Computed values

According to r2SCAN, thulium rhodium boride (TmRh4B4) (space group P42/nmc, tetragonal) has a B–B nearest-neighbor distance of 1.80 Å, a shortest Rh–B distance of 2.19 Å and a shortest Tm–Rh distance of 2.92 Å.
At the r2SCAN+rVV10 level, SbTeY2 (space group R-3m, rhombohedral) shows a shortest Y–Sb distance of 3.04 Å and a shortest Y–Te distance of 3.13 Å.
According to r2SCAN, Cu5ZnAl4 (space group P4/mmm) has a shortest Cu–Al distance of 2.53 Å and a shortest Cu–Zn distance of 2.54 Å.
According to r2SCAN+U+rVV10, potassium chromium bromide (K3Cr2Br9) (space group P63/m, hexagonal) has a shortest Cr–Br distance of 2.45 Å and a shortest K–Br distance of 3.38 Å.
According to r2SCAN, Ti5Rh2In4 intermetallic (space group Pbam, orthorhombic) has a shortest Ti–Rh distance of 2.55 Å, a shortest Rh–In distance of 2.82 Å and a Ti–Ti nearest-neighbor distance of 2.88 Å.
At the r2SCAN+rVV10 level, Cs2TeS3 (space group P21/c) shows a shortest Te–S distance of 2.34 Å and a shortest Cs–S distance of 3.45 Å.
According to r2SCAN, Y12Cu6Al intermetallic (space group Im-3, cubic) has a Cu–Cu nearest-neighbor distance of 2.43 Å, a shortest Y–Cu distance of 2.73 Å and a shortest Y–Al distance of 3.47 Å.
At the r2SCAN level, ScPd3Ga2 intermetallic (space group P63/mmc, hexagonal) shows a shortest Pd–Ga distance of 2.53 Å and a shortest Sc–Pd distance of 2.87 Å.
At the r2SCAN level, Fe2Al9 (space group P21/c) shows a shortest Fe–Al distance of 2.36 Å.
According to r2SCAN+rVV10, phosphorus tetroxide (space group C2/c, monoclinic) has a shortest P–O distance of 1.45 Å.
According to r2SCAN, La2CoAgIn intermetallic (space group P4/mmm, tetragonal) has a shortest Co–In distance of 2.46 Å, a shortest La–Co distance of 2.61 Å and a shortest La–Ag distance of 3.59 Å.
At the r2SCAN level, CaPd2Ga5 intermetallic (space group Immm, orthorhombic) shows a shortest Pd–Ga distance of 2.43 Å and a shortest Ca–Pd distance of 3.24 Å.
According to r2SCAN, Al2GeSi3W3 (space group C2, monoclinic) has a shortest Al–Si distance of 2.53 Å, a shortest W–Ge distance of 2.56 Å and a shortest W–Si distance of 2.57 Å.
According to r2SCAN, manganese antimonide (MnSb3) (space group Pnma, orthorhombic) has a shortest Mn–Sb distance of 2.75 Å.
According to r2SCAN+rVV10, rubidium thallium bismuth bromide (Rb2TlBiBr6) (space group P21/c, monoclinic) has a shortest Bi–Br distance of 2.85 Å, a shortest Tl–Br distance of 3.18 Å and a shortest Rb–Br distance of 3.40 Å.
According to r2SCAN, Sr3Pd4Ga4 intermetallic (space group I-43m, cubic) has a shortest Pd–Ga distance of 2.45 Å and a shortest Sr–Ga distance of 3.22 Å.
According to r2SCAN, CrFe2Ir3 intermetallic (space group Cmmm, orthorhombic) has a shortest Fe–Ir distance of 2.60 Å and a shortest Cr–Ir distance of 2.63 Å.
According to r2SCAN, Zr2TiCo4As4 (space group Pm) has a shortest Co–As distance of 2.32 Å, a shortest Ti–As distance of 2.56 Å and a shortest Zr–Co distance of 2.70 Å.
At the r2SCAN level, Y3Au2Al3 intermetallic (space group P-62m, hexagonal) shows a shortest Au–Al distance of 2.88 Å and a shortest Y–Au distance of 2.97 Å.
According to r2SCAN, magnesium vanadium nitride (MgVN2) (space group P2/c, monoclinic) has a shortest V–N distance of 1.88 Å and a shortest Mg–N distance of 2.16 Å.
According to r2SCAN, WCrIr6 intermetallic (space group P4/mmm, tetragonal) has an Ir–Ir nearest-neighbor distance of 2.71 Å, a shortest Cr–Ir distance of 2.72 Å and a shortest W–Ir distance of 2.72 Å.
According to r2SCAN, scandium zirconium cobalt germanide (ScZrCoGe2) (space group C2/m, monoclinic) has a shortest Co–Ge distance of 2.30 Å, a shortest Sc–Ge distance of 2.72 Å and a shortest Zr–Ge distance of 2.78 Å.
At the r2SCAN level, silver mercury aluminum fluoride (AgHgAlF6) (space group P-31c, trigonal) shows a shortest Al–F distance of 1.81 Å, a shortest Hg–F distance of 2.31 Å and a shortest Ag–F distance of 2.47 Å.
According to r2SCAN, L12 Co3V has a shortest V–Co distance of 2.48 Å.
According to r2SCAN+U, A-site-ordered perovskite Cu3ErFe4O12 has a shortest Cu–O distance of 1.87 Å, a shortest Fe–O distance of 1.99 Å and a shortest Er–O distance of 2.56 Å.
According to r2SCAN, scandium rhodium silicide (Sc5Rh4Si10) (space group P4/mbm, tetragonal) has a Si–Si nearest-neighbor distance of 2.30 Å, a shortest Rh–Si distance of 2.33 Å and a shortest Sc–Si distance of 2.77 Å.
According to r2SCAN+rVV10, rubidium niobium sulfide (RbNbS6) (space group Cc, monoclinic) has a S–S nearest-neighbor distance of 2.05 Å, a shortest Nb–S distance of 2.50 Å and a shortest Rb–S distance of 3.35 Å.
At the r2SCAN level, Na4SnO4 (space group P-1) shows a shortest Sn–O distance of 1.95 Å and a shortest Na–O distance of 2.30 Å.
At the r2SCAN+rVV10 level, As2GeLa4S (space group P2/m, monoclinic) shows a shortest La–Ge distance of 3.05 Å, a shortest La–As distance of 3.06 Å and a shortest La–S distance of 3.06 Å.
According to r2SCAN, CaNi2Al intermetallic (space group P63/mmc, hexagonal) has a shortest Ni–Al distance of 2.40 Å and a shortest Ca–Ni distance of 2.80 Å.
According to r2SCAN, nickel platinum silicide (Ni5Pt2Si3) (space group Cmc21, orthorhombic) has a shortest Ni–Si distance of 2.24 Å and a shortest Pt–Si distance of 2.37 Å.
According to r2SCAN+rVV10, thallium lanthanum neodymium selenide (Tl3La2NdSe6) (space group C2/m, monoclinic) has a shortest Nd–Se distance of 2.97 Å, a shortest La–Se distance of 3.01 Å and a shortest Tl–Se distance of 3.31 Å.